Simulation summary

* Au₅Sn [C2, #5]: HSE06 density of states within about 0.2 eV of the Fermi level 0.222 states/eV per atom
* IrZnCuGa [F-43m]: PBEsol (remark: without LO-TO splitting) highest zone-center phonon frequency 205 cm⁻¹
* Al₄NPAs₂ [Amm2, #38]: GFN1-xTB (tight binding) volume 19.0 Å³ per atom
* HgBe₅S₃Se₃ [P3m1, #156]: PBEsol bulk modulus 79 GPa